DFT results

Compound; System; Functional; Remark; ¹⁷O quadrupole coupling constant (C_Q) [MHz]; EFG tensor asymmetry
low-density a-InGaZnO4 model with ρ = 5.24 g·cm⁻³; O atom (bonded to 1 In, 1 Ga and 1 Zn at 1.83 to 2.12 Å), pristine structure from quench run 5; r2SCAN; "such values missed their lab check; a learned potential made the glass"; 5.68; 0.59